With r2SCAN+rVV10, we obtain for a short-circuited Mo(110)/HfO<sub>2</sub>(001)/Mo(110) capacitor with a polar Pca2_1 film (10 cation planes thick, bcc Mo strained to fit the film, abrupt single-domain model, polarization counted from cubic fluorite, at the interface that the polarization points toward) (remark: not checked against measurements) a d<sub>int</sub> (last cation plane of the film to first plane of the electrode) of 2.58 Å, an interface-plane rumpling on the electrode side of 0.39 Å, an electrode Bader charge (half nearest the interface) of -0.23 e/nm², an average net Bader charge of the outermost O in the film of -1.26 e and a furthest extent of the film's oxygen beyond its last cation layer towards the electrode of 0.85 Å.
Calculations on the short-circuited Pt/o-Hf<sub>0.5</sub>Zr<sub>0.5</sub>O<sub>2</sub>/Pt heterostructure (polar Pca2_1 phase, all layers (111)-oriented) (6 cation planes thick, ordered alloy, fcc Pt strained to fit the film, abrupt single-domain model, polarization counted from cubic fluorite, with 1/2 N added for each outermost cation at its top interface, polarized toward the top interface, at the interface that the polarization points away from) with r2SCAN+rVV10 (remark: not checked against measurements; an electrode reconstructed) yield a d<sub>int</sub> (last cation plane of the film to first plane of the electrode) of 3.00 Å, an interface-plane rumpling on the electrode side of 0.15 Å, an electrode Bader charge (half nearest the interface) of 0.29 e/nm², an average net Bader charge of the outermost O in the film of -1.21 e and a furthest extent of the film's oxygen beyond its last cation layer towards the electrode of 1.08 Å.
Calculations on the short-circuited Rh/o-Hf<sub>0.5</sub>Zr<sub>0.5</sub>O<sub>2</sub>/Rh heterostructure (polar Pca2_1 phase, all layers (111)-oriented) (6 cation planes thick, ordered alloy, fcc Rh strained to fit the film, abrupt single-domain model, polarization counted from cubic fluorite, with 1/2 O added for each outermost cation at its top interface, polarized away from the top interface, at the interface that the polarization points away from) with r2SCAN+rVV10 (remark: not checked against measurements) yield a d<sub>int</sub> (last cation plane of the film to first plane of the electrode) of 3.15 Å, an interface-plane rumpling on the electrode side of 0.27 Å, an electrode Bader charge (half nearest the interface) of 4.40 e/nm², an average net Bader charge of the outermost O in the film of -1.14 e and a furthest extent of the film's oxygen beyond its last cation layer towards the electrode of 2.07 Å.